Calculated properties

θ-CuAl2 (101)[010] symmetric tilt grain boundary with Co replacing Cu, number of solute atoms per unit GB area = 1.08 nm⁻² by LAK + Landauer transport (remark: the same calculation in r2SCAN missed its lab check on pure metals' clean boundaries; a lower structure of the clean boundary exists; may not be converged) -> solute-induced increase in specific grain boundary resistance 0.062 fΩ m², Sharvin-corrected specific resistance 0.739 fΩ m², average probability of electron reflection 41.4 %, ballistic Landauer conductance per unit area 0.5607 ×10¹⁵ S/m²
nickel disilicide (NiSi2) (space group Fm-3m), free-standing [110] nanowire (d = 1.66 nm), 63-atom Ni21Si42 repeat unit by RPBE on rescaled r2SCAN geometries (remark: this method missed its lab check on elements' work functions) -> work function Φ 4.61 eV
CH3C(O)2CHC(CH2)O adsorbed on Mo(111) by rev-vdW-DF2 (remark: this method missed its lab check) -> formation energy referenced to gas-phase CH4, H2O and H2 1.89 eV
4H-silicon carbide, substitutional erbium impurity at the silicon site (ErSi), 4H structure, k site of the Si sublattice, defect charge -1, phonon-carrier scattering excluded, isotropic average by HSE06 (partly with r2SCAN force constants) + T-matrix and Boltzmann transport (remark: the same calculation in r2SCAN missed its lab check on dopants that give free carriers; the defect's scattering is probably a little low; from a small supercell, whose images affect the defect strongly) -> critical defect concentration for a 10% drop in κL at 300 K 1.5e+18 cm⁻³, critical defect concentration for a 50% drop in κL at 300 K 2.8e+19 cm⁻³
amorphous MoO3 with 4.1 OH/nm² (model of the native oxide on Mo), reaction O-H* + HfCp2Me2 → O-Hf(C5H5)Me2* + CpH (HfCp2Me2 = bis(cyclopentadienyl)dimethylhafnium), 1.46 nm² supercell by HSE06-D3(BJ)//r2SCAN+rVV10 (remark: r2SCAN+rVV10 missed its lab check on barriers; from a constrained structure, not a true saddle; one patch of a glass that a learned potential made) -> activation energy from the adsorbed state 1.29 eV, transition-state energy referenced to the reactants at infinite separation 0.34 eV
solid Zr(C6H10NO2)2(OtBu)2 (C6H10NO2 has SMILES CC([O-])=CC(=O)N(C)C), hypothetical molecular crystal, C2/c, primitive cell containing 2 f.u., structure prototype: the Ti analog by rev-vdW-DF2 (remark: this method missed its lab check on differences between like compounds) -> ΔZPE of sublimation -6.1 kJ mol⁻¹
Si3Ge:Sb (P-4m2, [Sb] = 2.5×10²⁰ cm⁻³, 2.08% of Ge sites), ordered alloy supercell, periodic charge-neutral doping, pristine r2SCAN lattice constants, SOC not included by LAK on r2SCAN geometries (remark: the same calculation in HSE06 missed its lab check) -> calculated dopant-induced band-gap change ΔEg between host-derived band edges -0.038 eV
surface reaction HCN_ads → CN_ads + H_ads on CoSi(100), Co/Si termination by rev-vdW-DF2 -> breaking C-H bond distance at the TS 1.51 Å, magnitude of the TS imaginary frequency with the slab atoms held fixed 611 cm^-1, transition-state net Bader charge of the adsorbate -0.89 e, ZPE correction to Ea,fwd -0.13 eV